First-principles data

## rutile TiO2, clean (110) surface, ordered monolayer of the carboxylic acid C13H23F3O2 (R-COOH → RCOO* + H*, R = 12,12,12-trifluorododecyl, H* on a surface anion), molecular coverage 3.49 nm⁻², 2 per periodic cell
optB88-vdW on rev-vdW-DF2 geometries results
remark: not checked against measurements; sensitive to the slab's thickness
ΔE_rxn per molecule (vs uncoated surface + gas, negative if favourable): -3.07 eV

## unmodified iridium (111), ordered monolayer of the phosphonic acid C8H19O3P (R-PO(OH)2 → RPO3* + H2, R = octyl), molecular coverage 4.49 nm⁻², 2 per periodic cell
r²SCAN+rVV10 on rev-vdW-DF2 geometries results
remark: not checked against measurements; a thicker slab probably binds a little more strongly
ΔE_rxn per molecule (vs uncoated surface + gas, negative if favourable): -1.77 eV